Computed values

- rhombohedral CuGaSbI (#160): PBE magnetization M 0.00 Bohr magnetons per atom
- tetragonal YTcSi (#129): PBEsol magnetization M 0.00 Bohr magnetons per atom
- cubic LiTb3SnTe3 (#221): r2SCAN (remark: 4f moments left out) magnetization M 0.00 Bohr magnetons per atom
- hexagonal BaPdAs (#194): r2SCAN magnetization M 0.00 Bohr magnetons per atom
- Nb6HgPb (Pm-3): r2SCAN magnetization M 0.00 Bohr magnetons per atom
- cubic La3Ga (#221): r2SCAN+rVV10 magnetization M 0.00 Bohr magnetons per atom
- Pb4Bi2O7 (Fmm2): r2SCAN+rVV10 magnetization M 0.00 Bohr magnetons per atom
- hexagonal Sr3BiCuSnTe6 (#173): r2SCAN magnetization M 0.00 Bohr magnetons per atom
- trigonal Mo6SiP8 (#157): r2SCAN magnetization M 0.00 Bohr magnetons per atom
- Sb(TeO3)Br (P3m1): r2SCAN+rVV10 magnetization M 0.00 Bohr magnetons per atom
- hexagonal CaSO4 (anhydrous calcium sulfate) (#180): r2SCAN magnetization M 0.00 Bohr magnetons per atom
- orthorhombic Ba3CaSb2 (#71): r2SCAN+rVV10 magnetization M 0.00 Bohr magnetons per atom
- trigonal Rb6CdP (#156): r2SCAN magnetization M 0.00 Bohr magnetons per atom
- orthorhombic LaAcO2Te (#63): HSE06 magnetization M 0.00 Bohr magnetons per atom
- orthorhombic Ba2AuBi2 (#44): PBE magnetization M 0.00 Bohr magnetons per atom
- Ga2Si4O11 (P1): r2SCAN magnetization M 0.00 Bohr magnetons per atom